First-principles data

Within scalar-relativistic r²SCAN, a pair of neutral Lu and Pb atoms in vacuum (ΔE = E_pair − ΣE_atom, lowest electronic state identified) (remark: not checked against measurements) is found to have an interaction energy (0.45 Å apart) of 7710.9 eV, an interaction energy (0.5 Å apart) of 5405.8 eV, an interaction energy (0.6 Å apart) of 2760.7 eV, an interaction energy (0.7 Å apart) of 1526.6 eV, an interaction energy (0.8 Å apart) of 883.2 eV and an interaction energy (0.9 Å apart) of 529.9 eV.